GGA-PBEsol gives cubic silver oxide (Pn-3m) (+1.6% biaxial strain in the (001) plane) a ρ_calc of 7.398 g/cm3, an average nearest-neighbor distance of 2.038 angstrom, a smallest first-neighbour distance of oxygen of 2.038 angstrom, a d_max from O to its first coordination shell of 2.038 angstrom and a relative change in the (001) interplanar spacing of -3.144 %. When unstrained Ag2O (cubic, Pn-3m) is measured, the density is 7.143 g/cm³ (289.8 K).